Simulation summary

NPdTa3 [Cmcm]; r2SCAN meta-GGA; density of states at the Fermi level 0.50 per eV per atom
YMgAg [P-62m]; r2SCAN meta-GGA; electric field gradient (EFG) Vzz at yttrium nuclei 2.49 ×10²¹ V/m²; ηQ(Y) 0.43; electric field gradient (EFG) Vzz at magnesium nuclei 0.16 ×10²¹ V/m²; ηQ(Mg) 0.89; magnitude of e²qQ/h at the Mg site 0.758 MHz; highest Mg NQR frequency 0.204 MHz
AlLaPdPt [P-6m2]; r2SCAN meta-GGA; reflectivity at 450 nm 41 %; reflectivity at 550 nm 42 %; reflectivity at 633 nm 52 %; reflectivity at 650 nm 54 %
CaNiPuS3 [Cmcm]; r2SCAN meta-GGA; 3d-projected electron count per Ni site in the occupied bands 8.8; centroid of the occupied Ni 3d PDOS (EF = 0) -1.81 eV; 6d-projected electron count per Pu site in the occupied bands 2.5; 5f-projected electron count per Pu site in the occupied bands 5.3; centroid of the occupied Pu 5f PDOS (EF = 0) -1.41 eV; 3p-projected electron count per S site in the occupied bands 4.7
RuSSe [Fdd2]; r2SCAN shifted to the HSE06 gap; theoretical optical absorption onset relative to Eg 0.63 eV; optical absorption edge at 10 μm⁻¹ (direct transitions only) 2.29 eV; 589 nm absorption coefficient due to k-conserving transitions 2.2 per μm; η_max of an ideal 0.5 μm thick solar cell (direct transitions only) 13.8 %
calcium diantimonide [Cmcm]; r2SCAN+rVV10; average QTAIM charge of Ca 1.38 e; average QTAIM charge of Sb -0.69 e
CuNi4W [C2/m]; r2SCAN meta-GGA; density of states at the Fermi level 0.84 per eV per atom
C4H4O4N2 [P21/c]; r2SCAN+SOC; valence-band spin splitting 0.00 meV; α (VB spin splitting) 0.00 eV Å; CB spin splitting 0.00 meV; conduction band spin splitting parameter αc 0.00 eV Å
La5N4O [Immm]; r2SCAN meta-GGA; elastic modulus c44 67.5 GPa; elastic modulus c55 70.8 GPa; elastic modulus c66 68.9 GPa
AlPt2Rh [Cmmm]; r2SCAN meta-GGA; bulk resistivity times mean free path along the axis where the product is largest 9.88 ×10⁻¹⁶ Ω m²
K4NiP2S8 [P-1]; r2SCAN+rVV10; formation energy relative to the convex hull 5 meV/atom; cohesion energy 3.67 eV/atom; density 2.36 g/cm³
Ni7AlP2 [I4/mmm]; r2SCAN meta-GGA; average QTAIM charge of Ni -0.18 e; average QTAIM charge of Al 1.99 e; average QTAIM charge of P -0.36 e
P4SSe3Y8 [R-3m]; r2SCAN meta-GGA; hyperbolic window width 0.00 eV; mean imaginary dielectric constant ε₂ due to interband transitions at wavelengths of 800 to 2500 nm 3.6
MnRh6Sc [P4/mmm]; r2SCAN meta-GGA; volume per atom 14.3 A^3/atom
Ba8As5Br [I-4]; r2SCAN+rVV10 shifted to the HSE06 gap; static refractive index n(0) 2.84; electronic part of the relative permittivity (εel) 8.04; real part of the complex refractive index at 589 nm 3.71; static electronic birefringence 0.076; Δn(589 nm) 0.008; optical absorption edge at 1 μm⁻¹ (direct transitions only) 1.71 eV
PuRbSe3Zn [Cmcm]; r2SCAN+rVV10; minimum Zn–Se interatomic distance 2.42 angstrom; minimum Pu–Se interatomic distance 2.92 angstrom; minimum Rb–Se interatomic distance 3.44 angstrom
CdHg2Se3 [Cc]; r2SCAN+rVV10; average QTAIM charge of Hg 0.43 e; average QTAIM charge of Cd 0.80 e; average QTAIM charge of Se -0.56 e
BRh6Ti2 [Fm-3m]; r2SCAN meta-GGA; elastic modulus c11 396 GPa; elastic modulus c12 179 GPa; elastic modulus c44 130 GPa
Ni9InGe2 [P4/mmm]; r2SCAN meta-GGA; average QTAIM charge of Ni -0.11 e; average QTAIM charge of In 0.55 e; average QTAIM charge of Ge 0.21 e
BaRhO3 [P63/mmc]; r2SCAN meta-GGA; Ba 5d partial density of states at the Fermi level per eV per Ba atom 0.075; Rh 4d partial density of states at the Fermi level per eV per Rh atom 1.17; O 2p partial density of states at the Fermi level per eV per O atom 0.35
HfMo8Nb2 [C2/m]; r2SCAN meta-GGA; formation energy -0.07 eV/atom
Fe2HfPd8 [C2/m]; r2SCAN meta-GGA; size of the spin moment per iron atom with spin-orbit interaction included 3.45 Bohr magnetons; total spin magnetization with SOC 7.49 μB per formula unit
CoMg30O32Sr [P4/mmm]; r2SCAN+U; volume per atom 9.6 A^3/atom
La3Zn4Si4 [Immm]; r2SCAN meta-GGA; shear modulus of elasticity 61.2 GPa; Young's modulus of elasticity 148 GPa; Poisson's ratio (μ) 0.21; density 5.82 g/cm³; incompressibility K 85.5 GPa; AU 0.25